Computed values

crystal	space group	system	method	E_surf [J/m2]
BiTa7O19	P-6c2	(0001) surface	DFT (r2SCAN)	1.56